Computed values

[optB86b-vdW] a parallel bilayer of GaSe-type GaTe sliding from AbbA BccB to AbbA CaaC stacking, sites lettered from the bottom, anions in capitals (remark: the same calculation in r2SCAN+rVV10 missed its lab check; sensitive to the choice of valence shells): domain wall (DW) width (shear type, Frenkel-Kontorova estimate) = 3.79 nm